formula, space group, case, method, magnetic moment of Bi [μB], relaxation volume [Å³], shortest Bi-Si distance [Å], shortest Bi-Ti distance [Å]
Ti5Si3, P63/mcm, "point defect Bi_{Ti}, energetically preferred site among the inequivalent ones", DFT (r2SCAN), 0, 9.7, 2.74, 3.06